DFT results

When a neutral Pd vacancy (V_Pd) (site 2 of 3) in tetragonal Bi3GePd4Sr2 (space group P-4m2) (30-atom cell, from the pure elements) is calculated with PBEsol, the defect formation energy is 0.7 eV.
When a neutral In-on-Ga antisite (In_Ga) (site 1 of 2) in rhombohedral Ga2InP3 (space group R3) (24-atom cell, from the pure elements) is calculated with HSE06, the defect formation energy is 0.6 eV.
We ran r2SCAN+SOC on a neutral Ir vacancy (13-fold site) in Ti2Ir6B (space group P4/mmm) (36-atom cell, from the pure elements) (remark: doubtful: it includes the strain energy of another functional's geometry) and found that its defect formation energy is 1.2 eV.
We ran PBEsol on a neutral Ru vacancy (V_Ru) (next to 12 Ru) in hexagonal CoRu3 (space group P-6m2) (36-atom cell, Co-rich) and found that its defect formation energy is 2.9 eV.
When a neutral La vacancy (V_La) in orthorhombic AuLaS2 (space group Pbcm) (32-atom cell, from the pure elements) is calculated with r2SCAN, the defect formation energy is 8.5 eV.
When a neutral Pd vacancy (next to 8 Pd and 4 Zr) in LaZrPd6 (space group P4/mmm) (32-atom cell, from the pure elements) is calculated with PBEsol, the defect formation energy is 2.4 eV.
When a neutral F vacancy (site 2 of 3) in Rb2KYF6 (space group P21/c) (40-atom cell, from the pure elements) is calculated with HSE06, the defect formation energy is 6.6 eV.
We ran HSE06 on a neutral C vacancy (site 4 of 4) in Sn2Si5C4Ge3 (space group P1) (28-atom cell, from the pure elements) (remark: doubtful: it includes the strain energy of another functional's geometry) and found that its defect formation energy is 0.0 eV.
We ran LDA on a neutral Pb-on-Te antisite (Pb_Te) (next to 3 Cd, 2 Pb and 1 Sn) in triclinic CdPbSnTe3 (space group P1) (36-atom cell, from the pure elements) (remark: doubtful: it includes the strain energy of another functional's geometry) and found that its defect formation energy is 1.4 eV.
When a neutral Ge vacancy (V_Ge) in orthorhombic Ca2GeIn2Sr (space group Cmcm) (36-atom cell, from the pure elements) is calculated with PBEsol, the defect formation energy is 1.8 eV.
We ran r2SCAN on a neutral Nb vacancy (V_Nb) (next to 4 Mn and 10 Nb) in tetragonal MnNb5 (space group P4/mmm) (24-atom cell, Nb-rich) and found that its defect formation energy is 3.7 eV.
When a neutral Au vacancy (V_Au) in hexagonal AgAl2AuO4 (space group P-6m2) (32-atom cell, from the pure elements) is calculated with PBEsol+D3(BJ) (remark: doubtful: it includes the strain energy of another functional's geometry), the defect formation energy is 0.7 eV.